formula & space group & system & theory & remark & result \\
\hline
monoclinic HfO2 & P21/c & S on O's site next to interstitial Cu, charge +2, spin 1/2, on the O site with 3 Hf at a mean 2.08 Å, about C1 symmetry, nucleus: Hf with 7 O at 2.06 to 2.21 Å and 1 Cu at 2.61 Å, 2.61 Å from the atom with the most spin & DD-PBE0 on HSE06 geometries & - & local spin population from Voronoi analysis -0.005 electrons \\
3C-SiC & F-43m & Mn on Si's site, 3C polytype, charge +1, spin 1, about Td symmetry, nucleus: Mn with 4 C at 1.92 Å, part of the defect and with the most spin & r2SCAN on HSE06 geometries & may be spin-contaminated & local spin population from Voronoi analysis 2.335 electrons \\
sapphire (alumina) & - & substitutional nickel on the aluminum site ($\mathrm{Ni_{Al}}$), charge -1, spin 1, about C3 symmetry, nucleus: Ni with 6 O at 1.98 to 2.07 Å, part of the defect and with the most spin & HSE06 & - & local spin population from Voronoi analysis 1.719 electrons; net s-electron spin within the atom's projector augmented-wave sphere 0.002 electrons; atomic p spin population ρ$_p$ (PAW sphere) 0.001 electrons; integrated d spin density inside the atomic PAW sphere 1.704 electrons \\
wurtzite AlN & P63mc & Ca on Al's site next to Sc on Al's site, charge +1, spin 1, about Cs symmetry, nucleus: Sc with 4 N at 2.02 to 2.08 Å, part of the defect, 4.7 Å from the atom with the most spin & HSE06 & - & local spin population from Voronoi analysis 0.000 electrons \\
diamond cubic Si & Fd-3m & S on Si's site next to Zn on Si's site, charge +1, spin 1/2, about Cs symmetry, nucleus: Zn with 3 Si at 2.34 to 2.41 Å and 1 S at 2.59 Å, part of the defect, 2.41 Å from the atom with the most spin & r2SCAN on HSE06 geometries & probably depends on the cell's size & local spin population from Voronoi analysis 0.092 electrons \\
HZO (HfZrO$_4$) & Pc & complex formed by an oxygen-site vacancy and substitutional carbon on the oxygen site ($\mathrm{V_{O}}$–$\mathrm{C_{O}}$), polar orthorhombic phase, Hf and Zr in alternate (001) planes, charge -1, spin 1/2, on the O site with 1 Hf and 2 Zr at a mean 2.11 Å and the O site with 2 Hf and 2 Zr at a mean 2.19 Å, about C1 symmetry, nucleus: Hf with 6 O at 2.09 to 2.29 Å and 1 C at 2.15 Å, 6.35 Å from the atom with the most spin & r2SCAN on HSE06 geometries & this charge is never the stable one & local spin population from Voronoi analysis 0.020 electrons \\
α-gallium nitride & - & substitutional iridium on the gallium site ($\mathrm{Ir_{Ga}}$), charge +1, spin 1/2, about Cs symmetry, nucleus: Ir with 4 N at 1.97 to 2.00 Å, part of the defect and with the most spin & DD-PBE0 on HSE06 geometries & - & local spin population from Voronoi analysis 0.559 electrons \\
beta-silicon nitride & - & substitutional rhodium on the silicon site ($\mathrm{Rh_{Si}}$), charge 0, spin 1/2, about Cs symmetry, nucleus: Si with 4 N at 1.71 to 1.75 Å, 2.96 Å from the atom with the most spin, mean of 2 alike & DD-PBE0 on HSE06 geometries & - & local spin population from Voronoi analysis 0.003 electrons \\
diamond-cubic germanium & Fd$\bar{3}$m & complex formed by sulfur at a substitutional site and indium at a substitutional site ($\mathrm{S_{Ge}}$–$\mathrm{In_{Ge}}$), at the measured lattice, charge 0, spin 1/2, about C3v symmetry, nucleus: Ge with 3 Ge at 2.45 Å and 1 S at 2.47 Å, with the most spin, mean of 3 alike & DD-PBE0 on HSE06 geometries & the cell is far too small for this state; sensitive to the k-mesh & local spin population from Voronoi analysis 0.098 electrons \\
A-lanthanum oxide & - & substitutional nickel on the lanthanum site ($\mathrm{Ni_{La}}$), charge -2, spin 1/2, about C1 symmetry, nucleus: Ni with 3 O at 1.94 to 2.10 Å and 2 La at 3.00 to 3.02 Å, part of the defect and with the most spin & PBEsol on HSE06 geometries & - & local spin population from Voronoi analysis 0.861 electrons \\
carbon (C) & Fd$\bar{3}$m & cadmium at a substitutional site ($\mathrm{Cd_{C}}$), charge 0, spin 1, about C3v symmetry, nucleus: Cd with 12 C at 1.89 to 2.57 Å, part of the defect, 1.92 Å from the atom with the most spin & r2SCAN on HSE06 geometries & - & local spin population from Voronoi analysis 0.213 electrons \\
zinc-blende GaP & F-43m & Cd on Ga's site next to a vacancy of P, charge +1, spin 1/2, about Cs symmetry, nucleus: Cd with 3 P at 2.49 Å, part of the defect, 3.96 Å from the atom with the most spin & PBEsol on HSE06 geometries & this charge is never the stable one & local spin population from Voronoi analysis 0.123 electrons \\